When the (311) surface of HgAl2O4 (Fd-3m) is calculated with r2SCAN, the surface energy σ is 1.10 J/m2.

We ran r2SCAN on the ($\bar{1}$11) triclinic In$_{28}$Ga$_{3}$BO$_{48}$ surface (#2) and found that its surface energy σ is 0.98 J/m2.